{"compound": "PtS2", "space_group": "P-3m1, no. 164", "system": "two-dimensional structure, 3 layers", "method": "PBE+D3(BJ)", "electron effective mass m* [m_e]": 0.38}
{"compound": "Pt4MoTaSi6", "space_group": "Pm, no. 6", "system": "neutral Si vacancy (V_Si) (site 1 of 6), 24-atom cell", "method": "DFT (PBE)", "average outward displacement of the defect's nearest neighbors [angstrom]": -0.027, "greatest distance moved by any host atom [angstrom]": 0.179}
{"compound": "ordered W0.5Mo0.5Te2", "space_group": "P2_1/m, no. 11", "method": "r²SCAN+rVV10", "mean density of states in a window of roughly ±0.4 eV centred on EF [states/eV per atom]": 0.290}
{"compound": "MoWS2Se2", "space_group": "P-6m2, no. 187", "system": "neutral Mo vacancy (V_Mo), 24-atom cell", "method": "DFT-LDA", "remark": "doubtful: the moment doesn't fit the electron count, so bands are partly filled on this k-mesh", "total magnetization of the cell [μ_B]": 1.462, "highest spin moment of any atom [μ_B]": 0.231}
{"compound": "(101) CuO surface", "space_group": "P4_2/mmc, no. 131", "system": "10.1 Å film", "method": "BLYP", "mean density of states in a window of roughly ±0.2 eV centred on EF [states/eV per atom]": 0.603}
{"compound": "Sn4Ge7Si", "space_group": "P3m1, no. 156", "system": "neutral Sn vacancy (V_Sn) (site 2 of 4), 36-atom cell", "method": "r2SCAN meta-GGA", "average outward displacement of the defect's nearest neighbors [angstrom]": -0.556, "greatest distance moved by any host atom [angstrom]": 0.587}
{"compound": "Ba2Mg4PbSb3", "space_group": "P-4m2", "method": "vdW-DF-C09", "remark": "doubtful: it includes the strain energy of another functional's geometry", "mixing enthalpy with respect to P4/nmm BaMg2Pb2 and P4/nmm BaMg2Sb2 [meV/atom]": 9.770}
{"compound": "Ge2Si", "space_group": "Cmcm, no. 63", "method": "PET-OMat-S (machine-learned potential)", "formation energy [eV per atom]": 0.02}
{"compound": "Co4NiCuS8", "space_group": "F-43m, no. 216", "method": "DFT (PBEsol)", "volume [Å³ per atom]": 14.3}
{"compound": "(010) ordered Hf0.5Zr0.5O2 surface", "space_group": "P2_1/m, no. 11", "system": "7.2 Å film", "method": "HSE06@PBE", "computed min. direct gap [eV]": 5.471}
{"compound": "pyrite-type OsSe2", "system": "Bi at the Se position (Bi_Se), 1 in 16", "method": "r2SCAN meta-GGA", "remark": "doubtful", "mean density of states in a window of roughly ±0.4 eV centred on EF [states/eV per atom]": 0.248}
{"compound": "PtHfSSe3", "space_group": "Pm, no. 6", "method": "HSE06 hybrid DFT", "computed Eg [eV]": 0.42}